With r²SCAN shifted to the HSE06 gap, we obtain for Cs3YF7 (Cm) a photon energy hν at the 1 per micron onset of direct absorption of 3.06 eV, a calculated excess of the optical onset over the energy gap of 0.06 eV, a photon energy hν at the 10 per micron onset of direct absorption of 3.36 eV, an absorption coefficient at 589 nm from direct transitions of 0.00 per μm and a maximum theoretical PV efficiency for a 0.5-micrometer-thick absorber (direct absorption only) of 3.6 %.

Calculations on cryolite-type Na3TiF6 with r²SCAN+U yield a Ti–F nearest-neighbor distance of 1.95 Å and a Na–F nearest-neighbor distance of 2.20 Å.

Calculations on Rb4CeY3Te8 (R-3m) with r²SCAN+rVV10 yield a Ce-projected spin moment magnitude from a calculation with spin-orbit coupling of 1.03 μ_B and a total spin magnetic moment with spin-orbit coupling of 0.99 μB per formula unit.

With r2SCAN, we obtain for SrCoZnGa2 (P4/mmm) (remark: metallic, and in good metals electrons carry most of the heat) a ratio of bulk modulus to shear modulus of 1.96, a longitudinal sound velocity v_L of 4.56 km s⁻¹, a shear-wave speed c_s of 2.52 km s⁻¹, a Debye-averaged speed of sound of 2.80 km s⁻¹, a Debye temperature of 309 K and a glass limit of κ_lat of 0.73 W/(m·K).